Q: What does DFT-r2SCAN give for a sheet of ScSbTe3 (remark: doubtful)?
A: The ionization potential is 4.70 eV.

Q: What does r2SCAN+rVV10+SOC give for a sheet of MoTe2?
A: The ionization potential is 4.95 eV.

Task: estimate the DFT (LDA) result for a sheet of Mg2SnBr6.
Answer: ionization potential 6.69 eV

Q: What does SCAN give for a sheet of Sb2S3?
A: The ionization potential is 6.09 eV.